Compound	Symmetry	Case	Method	Remark	Result
NbTa2Si6	#21	-1.5% (001) biaxial strain	r2SCAN	-	DOS near EF (about ±0.2 eV) 0.357 states/eV per atom; energy relative to the unstrained structure 9.375 meV atom⁻¹; ⟨σ∥⟩ (tension positive) -6.958 GPa
SnIn2CdSb4	#8	+1.5% (001) biaxial strain	PBEsol	doubtful	DOS near EF (about ±0.2 eV) 0.055 states/eV per atom